Calculated properties

crystal, space group, system, functional, lowest ω_opt(Γ) (< 0 if imaginary) [1/cm]
TlLiOS, P4/nmm, -, DFT (LDA), -97.70
β-MoSi2, P6222, +1.2% biaxial strain in the (0001) plane, DFT (PBEsol), 191.1
AlBNP, "P-6m2, No. 187", "[1-100], [11-20] shear strain component = +1.5%", PET-MAD-S 1.6+D3(BJ) (machine-learned potential), 47.92
Bi3AlO6, "R3, No. 146", -, MACE-MPA-0 (machine-learned potential), 68.86